Li4SrP2 (R-3m), holes; r²SCAN+SOC; (S²σ/τ)_max at T = 300 K 8.8 ×10¹⁰ W/(m K² s); (S²σ/τ)_max at T = 600 K 22 ×10¹⁰ W/(m K² s); (S²σ/τ)_max at T = 900 K 38 ×10¹⁰ W/(m K² s)
orthorhombic TiTeSe4 (Imma), holes; HSE06+SOC; (PF/τ)_max (300 K, abs(S) ≥ 100 μV/K) 1.5 ×10¹⁰ W/(m K² s); (PF/τ)_max (600 K, abs(S) ≥ 100 μV/K) 14 ×10¹⁰ W/(m K² s)
Ba5Cd2Sb4O2 (C2/m), holes; HSE06+SOC; (S²σ/τ)_max at T = 300 K 5.3 ×10¹⁰ W/(m K² s); (S²σ/τ)_max at T = 600 K 11 ×10¹⁰ W/(m K² s); (S²σ/τ)_max at T = 900 K 17 ×10¹⁰ W/(m K² s)
orthorhombic ordered Hg0.5Zn0.5Se (Pna2_1), holes; r²SCAN+SOC (remark: The undoped crystal's own electrons and holes change the coefficient by 10 μV/K or more up to 10¹⁸ per cm³ at 600 K and up to 10¹⁹ at 900 K, and the second set's often at heavier doping and lower temperature too. Those values, of which some even have their sign reversed, hang on the gap, and on giving electrons and holes the same relaxation time. r2SCAN usually makes a gap too narrow. HSE06 gives these bands a gap of 0.96 eV); (S²σ/τ)_max at T = 300 K 4.9 ×10¹⁰ W/(m K² s); (S²σ/τ)_max at T = 600 K 17 ×10¹⁰ W/(m K² s); (S²σ/τ)_max at T = 900 K 32 ×10¹⁰ W/(m K² s)
tetragonal Ag2SrF8 (I422), holes; HSE06+SOC; (S²σ/τ)_max at T = 300 K 8.3 ×10¹⁰ W/(m K² s); (S²σ/τ)_max at T = 600 K 19 ×10¹⁰ W/(m K² s); (S²σ/τ)_max at T = 900 K 22 ×10¹⁰ W/(m K² s)
tetragonal ordered Mg0.5Zn0.5SnAs2 (I-4), electrons; r²SCAN+SOC (remark: The undoped crystal's own electrons and holes change the coefficient by 10 μV/K or more up to 10¹⁸ per cm³ at 900 K, and the second set's often at heavier doping and lower temperature too. Those values hang on the gap, and on giving electrons and holes the same relaxation time. r2SCAN usually makes a gap too narrow. HSE06 gives these bands a gap of 0.93 eV); (PF/τ)_max (300 K, abs(S) ≥ 100 μV/K) 0.88 ×10¹⁰ W/(m K² s); (PF/τ)_max (600 K, abs(S) ≥ 100 μV/K) 3.3 ×10¹⁰ W/(m K² s)
BaSiN2 (Cmce), holes; r²SCAN+SOC; (PF/τ)_max (300 K, abs(S) ≥ 100 μV/K) 12 ×10¹⁰ W/(m K² s)
zinc-blende ZnS (F-43m), holes; HSE06+SOC; (S²σ/τ)_max at T = 300 K 17 ×10¹⁰ W/(m K² s); (S²σ/τ)_max at T = 600 K 48 ×10¹⁰ W/(m K² s); (S²σ/τ)_max at T = 900 K 85 ×10¹⁰ W/(m K² s)
rhombohedral CaCN2 (calcium carbodiimide) (R-3m), holes; HSE06+SOC; (S²σ/τ)_max at T = 300 K 10 ×10¹⁰ W/(m K² s); (S²σ/τ)_max at T = 600 K 29 ×10¹⁰ W/(m K² s); (S²σ/τ)_max at T = 900 K 51 ×10¹⁰ W/(m K² s)
orthorhombic CdHg2SeS2 (Cmc2_1), holes; r²SCAN+SOC (remark: The undoped crystal's own electrons and holes change the coefficient by 10 μV/K or more up to 10¹⁹ per cm³ at 600 K and up to 10²⁰ at 900 K, and the second set's often at heavier doping and lower temperature too. Those values, of which some even have their sign reversed, hang on the gap, and on giving electrons and holes the same relaxation time. r2SCAN usually makes a gap too narrow. HSE06 gives these bands a gap of 0.79 eV); (PF/τ)_max (300 K, abs(S) ≥ 100 μV/K) 9.0 ×10¹⁰ W/(m K² s)
monoclinic ordered CaHf0.5Zr0.5N2 (P2/m), holes; r²SCAN+SOC (remark: The undoped crystal's own electrons and holes change the coefficient by 10 μV/K or more up to 10¹⁸ per cm³ at 900 K, and the second set's often at heavier doping and lower temperature too. Those values hang on the gap, and on giving electrons and holes the same relaxation time. r2SCAN usually makes a gap too narrow. HSE06 gives these bands a gap of 1.37 eV); (PF/τ)_max (600 K, abs(S) ≥ 100 μV/K) 18 ×10¹⁰ W/(m K² s)
orthorhombic SnAg2Te3 (Cmc2_1), electrons; r²SCAN+SOC (remark: The undoped crystal's own electrons and holes change the coefficient by 10 μV/K or more up to 10¹⁹ per cm³ at 600 K and up to 10²⁰ at 900 K, and the second set's often at heavier doping and lower temperature too. Those values hang on the gap, and on giving electrons and holes the same relaxation time. r2SCAN usually makes a gap too narrow. HSE06 gives these bands a gap of 0.38 eV); (PF/τ)_max (300 K, abs(S) ≥ 100 μV/K) 7.2 ×10¹⁰ W/(m K² s)
ZnV2O6 (Pbcn), electrons; HSE06+SOC; (S²σ/τ)_max at T = 300 K 7.2 ×10¹⁰ W/(m K² s); (S²σ/τ)_max at T = 600 K 12 ×10¹⁰ W/(m K² s); (S²σ/τ)_max at T = 900 K 13 ×10¹⁰ W/(m K² s)
tetragonal CdCu2SiS4 (I-42m), electrons; HSE06+SOC; (S²σ/τ)_max at T = 300 K 1.9 ×10¹⁰ W/(m K² s); (S²σ/τ)_max at T = 600 K 5.2 ×10¹⁰ W/(m K² s); (S²σ/τ)_max at T = 900 K 13 ×10¹⁰ W/(m K² s)
LiH4IO6·H2O (P-1), electrons; r²SCAN+SOC; (S²σ/τ)_max at T = 300 K 3.5 ×10¹⁰ W/(m K² s); (S²σ/τ)_max at T = 600 K 8.5 ×10¹⁰ W/(m K² s); (S²σ/τ)_max at T = 900 K 13 ×10¹⁰ W/(m K² s)
rhombohedral Pd3Ca2Ge (R-3m), electrons; r²SCAN+SOC (remark: The undoped crystal's own electrons and holes change the coefficient by 10 μV/K or more up to 10²¹ per cm³ at 300 K, up to 10²¹ at 600 K and up to 10²¹ at 900 K, and the second set's often at heavier doping and lower temperature too. Those values hang on the overlap, and on giving electrons and holes the same relaxation time); (S²σ/τ)_max at T = 300 K 2.4 ×10¹⁰ W/(m K² s); (S²σ/τ)_max at T = 600 K 8.1 ×10¹⁰ W/(m K² s); (S²σ/τ)_max at T = 900 K 13 ×10¹⁰ W/(m K² s)
triclinic Bi2La4O9 (P1), holes; r²SCAN+SOC; (S²σ/τ)_max at T = 300 K 7.2 ×10¹⁰ W/(m K² s); (S²σ/τ)_max at T = 600 K 11 ×10¹⁰ W/(m K² s); (S²σ/τ)_max at T = 900 K 13 ×10¹⁰ W/(m K² s)
trigonal ThNaKF6 (P-3), holes; r²SCAN+SOC (remark: The holes are so heavy that they may hop rather than move in bands, which the calculation assumes); (S²σ/τ)_max at T = 300 K 5.4 ×10¹⁰ W/(m K² s); (S²σ/τ)_max at T = 600 K 5.1 ×10¹⁰ W/(m K² s); (S²σ/τ)_max at T = 900 K 4.7 ×10¹⁰ W/(m K² s)
triclinic Al2ZnSeS3 (P1), electrons; HSE06+SOC; (S²σ/τ)_max at T = 300 K 8.1 ×10¹⁰ W/(m K² s); (S²σ/τ)_max at T = 600 K 27 ×10¹⁰ W/(m K² s); (S²σ/τ)_max at T = 900 K 53 ×10¹⁰ W/(m K² s)
monoclinic PON (phosphoryl nitride) (Cc), electrons; r²SCAN+SOC; (PF/τ)_max (600 K, abs(S) ≥ 100 μV/K) 13 ×10¹⁰ W/(m K² s)
tetragonal Bi2TmO4I (P4/mmm), electrons; r²SCAN+SOC; (S²σ/τ)_max at T = 300 K 2.2 ×10¹⁰ W/(m K² s); (S²σ/τ)_max at T = 600 K 5.8 ×10¹⁰ W/(m K² s); (S²σ/τ)_max at T = 900 K 9.5 ×10¹⁰ W/(m K² s)
orthorhombic SnIn2O5 (Cmcm), holes; r²SCAN+SOC; (S²σ/τ)_max at T = 300 K 25 ×10¹⁰ W/(m K² s); (S²σ/τ)_max at T = 600 K 38 ×10¹⁰ W/(m K² s); (S²σ/τ)_max at T = 900 K 39 ×10¹⁰ W/(m K² s)
monoclinic ordered Sr0.5Ca0.5O2 (C2), holes; r²SCAN+SOC; (PF/τ)_max (300 K, abs(S) ≥ 100 μV/K) 9.3 ×10¹⁰ W/(m K² s)
hexagonal ordered InTe0.5Se0.5 (P-6m2), electrons; r²SCAN+SOC (remark: The undoped crystal's own electrons and holes change the coefficient by 10 μV/K or more up to 10¹⁸ per cm³ at 600 K and up to 10¹⁹ at 900 K, and the second set's often at heavier doping and lower temperature too. Those values hang on the gap, and on giving electrons and holes the same relaxation time. r2SCAN usually makes a gap too narrow. HSE06 gives these bands a gap of 0.59 eV); (PF/τ)_max (900 K, abs(S) ≥ 100 μV/K) 5.5 ×10¹⁰ W/(m K² s)